Computed values

Crystal & Symmetry & Case & Theory & Result \\
\hline
WPt$_3$ (001) surface & #10 & slab: large & r²SCAN & r²SCAN adsorption energy of H -0.03 eV; r²SCAN adsorption energy of OH 0.70 eV; r2SCAN adsorption energy of H relative to that of OH -0.73 eV \\
ScHf$_4$Te$_4$ (110) surface & #87 & slab: large & r²SCAN & r²SCAN adsorption energy of H -0.79 eV \\
Na$_4$RuIr$_3$Si$_4$ (001) surface & #111 & slab: large & r²SCAN & r²SCAN adsorption energy of H -0.59 eV; r²SCAN adsorption energy of CO -0.52 eV; r2SCAN adsorption energy of H relative to that of CO -0.08 eV \\
FeCo2Si3 & Cmmm & (010) surface & r²SCAN & r²SCAN adsorption energy of H -0.02 eV \\
Cu$_4$Pt$_5$IrTe$_{11}$I$_4$ (001) surface & #12 & slab: large & r²SCAN & r²SCAN adsorption energy of H -0.32 eV; r²SCAN adsorption energy of S -1.11 eV; E$_{ads}$(H) − E$_{ads}$(S) (r2SCAN) 0.79 eV \\
Ni$_6$GaGe$_2$Sb (010) surface & #26 & slab: large & r²SCAN & r²SCAN adsorption energy of H -0.62 eV; r²SCAN adsorption energy of Cl -0.97 eV; E$_{ads}$(H) − E$_{ads}$(Cl) (r2SCAN) 0.35 eV \\
RuB$_2$ (10-11) surface & #166 & - & r²SCAN & r²SCAN adsorption energy of H -0.61 eV; r²SCAN adsorption energy of S -1.40 eV; E$_{ads}$(H) − E$_{ads}$(S) (r2SCAN) 0.79 eV \\
NdAuIn (11-21) surface & #189 & - & r²SCAN & r²SCAN adsorption energy of H -0.60 eV; r²SCAN adsorption energy of CO -1.15 eV; r2SCAN adsorption energy of H relative to that of CO 0.55 eV \\
Hf$_3$Sn$_2$B$_3$ (0001) surface & #187 & slab: large & r²SCAN & r²SCAN adsorption energy of H 0.06 eV \\
Ti$_2$Cu$_2$GeSi & #107 & slab: large & r²SCAN & r²SCAN adsorption energy of H -0.42 eV \\
CuInPb$_2$ (001) surface & #140 & slab: large & r²SCAN & r²SCAN adsorption energy of H 0.77 eV \\
Fe$_7$Co (100) surface & #229 & slab: large & r²SCAN & r²SCAN adsorption energy of H -0.39 eV; r²SCAN adsorption energy of N -1.46 eV; E$_{ads}$(H) − E$_{ads}$(N) (r2SCAN) 1.06 eV \\